{"formula": "Y₂Ni₃Cu", "sg": "P6₃/mmc", "xc": "r²SCAN", "resistivity × MFP, worst axis [×10⁻¹⁶ Ω m²]": 23.7}